DFT results

According to HISS, hexagonal TiAg2 (10-11) (space group P6/mmm, hexagonal) (t_film = 4.5 Å) has a calculated band gap of 0.00 eV.

According to HSEsol+SOC, a (100)-oriented film of BaAg3In (slab thickness of about 8 Å) has a calculated band gap of 0.00 eV.

According to PET-MAD-S 1.6 (machine-learned potential), tetragonal Hf2Au3Cu (space group P4mm, tetragonal) has a shear modulus (Hill average) of 30.76 GPa, a Young's modulus (Hill average) of 86.21 GPa, an elastic constant C11 of 151.8 GPa, an elastic constant C12 of 145.6 GPa, an elastic constant C13 of 119.8 GPa and an elastic constant C33 of 258.2 GPa.

According to MACE-MPA-0 (machine-learned potential), Ag incorporated on the Mg sublattice (Ag_{Mg}) (12-fold site) in anticotunnite magnesium silicide (1 out of 16) has a substitution energy of -0.05 eV.

According to r²SCAN, Ag incorporated on the Mg sublattice (Ag_{Mg}) (site 1 of 3) in orthorhombic Mg3Zr2Ga3 (space group Pmmm, orthorhombic) (1 out of 12) has a lattice constant a of 4.020 Å, a lattice constant b of 4.219 Å, a lattice constant c of 8.736 Å, a mean distance from the doped site to its 12 nearest neighbours of 2.963 Å and a change in volume per atom of -0.473 %.

According to LDA, neutral interstitial Mn (Mn_{i}) in tetragonal NaMnBi (space group P4/nmm, tetragonal) (24-atom simulation cell, with respect to the elemental phases) (remark: doubtful: it includes the strain energy of another functional's geometry) has a formation energy of 1.83 eV.

According to r²SCAN, Co incorporated on the Rh sublattice (Co_{Rh}) in orthorhombic RhPt2Zn (space group Cmmm, orthorhombic) (1 out of 8) has a lattice constant a of 5.522 Å, a lattice constant b of 7.547 Å, a lattice constant c of 2.746 Å, a mean distance from the doped site to its 12 nearest neighbours of 2.710 Å and a change in volume per atom of -0.365 %.

According to r²SCAN, orthorhombic ZrNb2C2 (space group Immm, orthorhombic) has a volume of 14.2 Å³ per atom.

According to optB88-vdW, monoclinic Sc2Pt2Ga3Al (010) (space group Cm, monoclinic) (t_film = 6.3 Å) has a work function of 4.57 eV.

According to HSE06, triclinic Mg4As3P5 (space group P1, triclinic) has a calculated band gap of 1.97 eV.

At the CAM-B3LYP level, tetragonal Y2NbVSe8 (space group I-4, tetragonal) (remark: doubtful: it includes the strain energy of another functional's geometry) shows an energy of mixing from YVSe4 and YNbSe4 in the I41/a structure of 1.784 meV/atom.

At the PBEsol level, monoclinic HfTi2MoC2N2 (space group C2, monoclinic) shows a volume of 10.3 Å³ per atom.

At the PBEsol level, Au incorporated on the Pt sublattice (Au_{Pt}) in orthorhombic FePtPdNi5 (space group Amm2, orthorhombic) (1 out of 4) shows a lattice constant a of 3.588 Å, a lattice constant b of 7.193 Å, a lattice constant c of 7.316 Å, a mean distance from the doped site to its 12 nearest neighbours of 2.608 Å and a change in volume per atom of 0.412 %.

According to PBEsol, Al incorporated on the Ge sublattice (Al_{Ge}) in orthorhombic CuIrGeS4 (space group Imma, orthorhombic) (1 out of 4) has a substitution energy of -1.27 eV.

According to SevenNet-l3i5 (machine-learned potential), a neutral Te vacancy (V_{Te}) (site 3 of 5) in trigonal TiPt4Se5Te5 (space group P3m1, trigonal) (45-atom simulation cell, with respect to the elemental phases) (remark: doubtful: it includes the strain energy of another functional's geometry) has a formation energy of 0.83 eV.

At the HSE06 level, Hf incorporated on the vanadium sublattice (Hf_{V}) (site 1 of 3) in monoclinic V5S8 (pentavanadium octasulfide) (space group C2/m, monoclinic) (1 out of 10) shows a calculated widest gap near the Fermi level of 0.686 eV, a calculated gap between filled and empty levels of 0.686 eV, a net spin moment of the cell of 17 μB and a largest spin moment on one atom of 1.954 μB.

At the r²SCAN level, tetragonal Sn5As4P (110) (space group I4/mmm, tetragonal) (t_film = 11.3 Å) shows a density of states within about 0.2 eV of the Fermi level of 0.369 states/eV per atom.

At the HSE06 level, vanadium incorporated on the Mo sublattice in beta-molybdenum digermanide (1 out of 9) shows a substitution energy of 0.15 eV.

According to r²SCAN, Ge incorporated on the Al sublattice (Ge_{Al}) in orthorhombic Cr5Al (space group Cmmm, orthorhombic) (1 out of 4) (remark: doubtful) has a lattice constant a of 4.198 Å, a lattice constant b of 12.59 Å, a lattice constant c of 2.990 Å, a mean distance from the doped site to its 14 nearest neighbours of 2.756 Å and a change in volume per atom of -1.035 %.

At the PBEsol level, Ba3MgZn5Sb6 (space group P31m) shows a calculated band gap of 0.00 eV.

At the PBEsol level, a (11-20)-oriented film of NbPtCu (about 9 Å thick, with manganese in place of the outermost copper) shows a density of states within about 0.2 eV of the Fermi level of 0.944 states/eV per atom, a spin polarisation near the Fermi level of -11.02 % and a largest spin moment on one atom of 3.685 μB.

At the r²SCAN level, Ag incorporated on the Au sublattice (Ag_{Au}) (next to 12 Au) in tetragonal NiAu3 (space group P4/mmm, tetragonal) (1 out of 24) shows a lattice constant a of 2.925 Å, a lattice constant c of 7.346 Å, a mean distance from the doped site to its 12 nearest neighbours of 2.911 Å and a change in volume per atom of -0.095 %.

At the r²SCAN level, a (001) film of Ag4Cu (about 11 Å thick ({103} on the underlying tetragonal axes), with Zn for the outermost Ag) shows a density of states within about 0.2 eV of the Fermi level of 0.335 states/eV per atom.

At the PBEsol level, tetragonal Rb2NaHoF6 (space group I4/m, tetragonal) shows a lattice constant a of 6.213 Å and a lattice constant c of 8.922 Å.

According to r²SCAN, orthorhombic WMoC2 (space group Imm2, orthorhombic) has a formation energy of -0.22 eV per atom.

According to LDA, Ag incorporated on the Ca sublattice (Ag_{Ca}) in orthorhombic CaZnO2 (space group Pnma, orthorhombic) (1 out of 8) has a net spin moment of the cell of 0.986 μB and a largest spin moment on one atom of 0.312 μB.

At the PBEsol level, neutral interstitial Cd (Cd_{i}) in orthorhombic Cd3ZnS3Se (space group Amm2, orthorhombic) (32-atom simulation cell, with respect to the elemental phases) shows a formation energy of 2.23 eV.

At the HSE06+D3 level, a nanosheet of monoclinic ScInS3 (space group P2_1/m, monoclinic) (2 ML) shows an ionization potential of 7.10 eV.

At the BLYP level, rhombohedral La8Ir3 (0001) (space group R-3, rhombohedral) (t_film = 12.2 Å) shows a work function of 1.25 eV.

According to HSE06, Ni substituting for Fe in cubic perovskite SrFeO3 (space group Pm-3m) (1 in 8) has a density of states within about 0.4 eV of the Fermi level of 0.068 states/eV per atom, a spin polarisation near the Fermi level of 95.01 %, a net spin moment of the cell of 28 μB and a largest spin moment on one atom of 3.555 μB.

According to r²SCAN, orthorhombic Sc3TiN4 (space group Cmmm, orthorhombic) has a lattice constant a of 6.263 Å, a lattice constant b of 8.831 Å and a lattice constant c of 3.121 Å.

According to r²SCAN, monoclinic Ru2PtAg (space group Cm, monoclinic) has a density of states within about 0.4 eV of the Fermi level of 0.834 states/eV per atom.